Calculated properties

According to HSE06 hybrid DFT, a Pt3Pd7(100) slab [No. 12] (13.7-Å-thick slab) has a density of states within about 0.2 eV of the Fermi level of 1.109 states/eV per atom. According to DFT (PBEsol), the (110) surface of HfFeRhAl [F-43m] (8.6 Å film) has a density of states within about 0.2 eV of the Fermi level of 0.682 states/eV per atom, a spin polarisation near the Fermi level of -42.91 % and a largest spin moment on one atom of 1.548 μB. According to HSE06 hybrid DFT, a HfZrCu6(11-20) slab [No. 148] (7.4-Å-thick slab) has a density of states within about 0.2 eV of the Fermi level of 0.338 states/eV per atom. According to DFT-LDA, SrCuAs [No. 194] has a density of states within about 0.2 eV of the Fermi level of 0.105 states/eV per atom. At the r2SCAN meta-GGA level, a TaCo(110) slab [No. 63] (4.2-Å-thick slab) shows a density of states within about 0.2 eV of the Fermi level of 0.962 states/eV per atom. According to HSE06 hybrid DFT, a MgSc2O(11-20) slab [No. 160] (9.6-Å-thick slab) has a density of states within about 0.2 eV of the Fermi level of 0.630 states/eV per atom. At the HSE06 hybrid DFT level, a TaMo(100) slab [No. 12] (4.0-Å-thick slab) shows a density of states within about 0.2 eV of the Fermi level of 0.794 states/eV per atom. According to DFT (PBEsol), Hf4C2SbAs [No. 187] has a density of states within about 0.2 eV of the Fermi level of 0.458 states/eV per atom, a shear modulus (Hill average) of 85.81 GPa, a Young's modulus (Hill average) of 219.7 GPa, an elastic constant C11 of 239.2 GPa, an elastic constant C12 of 124.8 GPa and an elastic constant C13 of 119.8 GPa. At the r2SCAN-L level, a Ni5Si2(110) slab [No. 66] (10.0-Å-thick slab) shows a density of states within about 0.2 eV of the Fermi level of 0.701 states/eV per atom. According to DFT (PBEsol), the (001) surface of TaNbC2 [I41/amd] (4.4 Å film) has a density of states within about 0.2 eV of the Fermi level of 0.357 states/eV per atom. At the HSE06 hybrid DFT level, L21 Ni2CuSb shows a density of states within about 0.2 eV of the Fermi level of 0.333 states/eV per atom and a mean Fermi velocity of 9.493 10⁵ m/s. According to DFT (PBEsol), a Ca2Pd2Ga(100) slab [No. 15] (19.1-Å-thick slab) has a density of states within about 0.2 eV of the Fermi level of 0.441 states/eV per atom.